titania(B) [C2/m] (+1% strain along the [010] axis, no transverse cell relaxation) was studied in PBEsol, where its energy difference ΔE with respect to the unstrained lattice equals 1.199 meV atom⁻¹ and its applied uniaxial stress (σ > 0 for tension) equals 3.220 GPa. RbK2ScCl6 [R-3, no. 148] (+0.5% [11-20] uniaxial strain) was studied in PBEsol (remark: without LO-TO splitting), where its top zone-centre optical mode equals 282 cm-1. HfCu$_{2}$ [P6/mmm] (under biaxial strain of +0.75% in the (0001) plane) was studied in HSE06, where its lowest optical-branch frequency at the BZ center (negative for an imaginary mode) equals 111.5 cm-1. TaAl5 [P4/mmm] was studied in rMS-RPBEl, where its D(E) averaged from about 0.2 eV below to about 0.2 eV above E$_{F}$ equals 0.571 states/eV per atom. La$_{2}$Rh$_{2}$AlSi [P4mm] was studied in HISS, where its elastic stiffness constant C$_{33}$ equals 63.53 GPa, its elastic stiffness constant C$_{44}$ equals 33.44 GPa, its VRH Poisson's ratio equals 0.221, its longitudinal acoustic velocity (polycrystalline average) equals 4.359 km/s, its speed of sound (shear waves, polycrystal) equals 2.607 km/s and its Debye temperature from elastic wave velocities equals 306.3 K. Within MS0, KIrS$_{2}$ [R3m] (+3% uniaxial deformation along [0001]) is found to have an energy difference ΔE with respect to the unstrained lattice of 4.795 meV atom⁻¹ and an applied uniaxial stress (σ > 0 for tension) of 2.623 GPa. Within r²SCAN-L, TiTaHfAl$_{5}$ [P4/mmm] is found to have an average volume per atom of 17 Å³/atom. CaCo$_{2}$O$_{6}$ [P$\bar{3}$1m] (+1.5% uniaxial deformation along [11$\bar{2}$0]) was studied in r²SCAN (remark: doubtful: the cells may differ in a second way, such as a distortion that only some of them made, so their differences needn't come from the stated change), where its D(E) averaged from about 0.2 eV below to about 0.2 eV above E$_{F}$ equals 0.483 states/eV per atom and its energy difference ΔE with respect to the unstrained lattice equals 0.379 meV atom⁻¹. Within HSE06+D3(BJ), Ga$_{2}$Se$_{2}$S [Cm] (under biaxial strain of -3% in the (100) plane) is found to have a calculated min. direct gap of 2.154 eV, an energy difference ΔE with respect to the unstrained lattice of 20.52 meV atom⁻¹ and an average in-plane stress (tensile positive) of -5.306 GPa. Pd$_{5}$AlGe [P4/mmm] (lattice fixed to that of Pd$_{5}$SnGe) was studied in vdW-DF3-opt2, where its D(E) averaged from about 0.2 eV below to about 0.2 eV above E$_{F}$ equals 0.353 states/eV per atom. Within PBEsol, Na$_{2}$LiS$_{3}$ [Cm] (remark: without LO-TO splitting) is found to have a top zone-centre optical mode of 454 cm-1. CoTe [P63/mmc] was studied in MACE-MPA-0 (machine-learned potential), where its average volume per atom equals 18 Å³/atom.